PBE predicts that a (1 0 0)-oriented surface of C54 TiSi2 (3.6 Å thick) has a surface energy of 1.9 J/m².
PBEsol predicts that a (11-20)-oriented surface of ordered Mg0.5Zn0.5O (P3m1, trigonal) (6.5 Å thick) has a surface energy of 1.2 J/m².
PBE+D3 predicts that a (11-20)-oriented surface of rhombohedral LaAlO3 (R-3c, rhombohedral) (5.4 Å thick) (remark: doubtful: it includes the strain energy of another functional's geometry) has a surface energy of 1.5 J/m².
RPBE predicts that a (1 0 0)-oriented surface of KCdSb (potassium cadmium antimonide) (P4/nmm, tetragonal) (4.8 Å thick) has a surface energy of 0.3 J/m².
MACE-MPA-0 (machine-learned potential) gives a (10-10)-oriented surface of wurtzite InP (14.5 Å thick) a surface energy of 0.5 J/m². Experiment gives InP (F-43m) a surface energy of 0.86 J/m² (single crystal, (110) face, indentation bend fracture).
PBEsol gives a (1 1 0)-oriented surface of TiWRu2 intermetallic (P4/mmm, tetragonal) (8.4 Å thick) a surface energy of 2.7 J/m².
PBEsol predicts that a (1 0 0)-oriented surface of Ni3AuIn2 intermetallic (I4mm, tetragonal) (7.8 Å thick) has a surface energy of 1.3 J/m².
PBE gives a (0001)-oriented surface of hcp Ir (P6_3/mmc, hexagonal) (6.7 Å thick) a surface energy of 2.2 J/m².
PET-OMAD-S (machine-learned potential) gives a (0 1 0)-oriented surface of PtPdSi2 (platinum palladium silicide) (P2_1/m, monoclinic) (5.4 Å thick) a surface energy of 1.6 J/m².
PET-OMat-S (machine-learned potential) gives a (0 1 0)-oriented surface of fergusonite YNbO4 (C2/c, monoclinic) (16.4 Å thick) a surface energy of 1.0 J/m².
PBEsol gives a (11-20)-oriented surface of ScZnInO4 (scandium zinc indium oxide) (R3m, rhombohedral) (5.2 Å thick) (remark: doubtful: it includes the strain energy of another functional's geometry) a surface energy of 1.3 J/m².
PET-OMat-S (machine-learned potential) predicts that a (1 1 0)-oriented surface of W2MoSi6 (tungsten molybdenum silicide) (I4/mmm, tetragonal) (6.8 Å thick) has a surface energy of 2.1 J/m².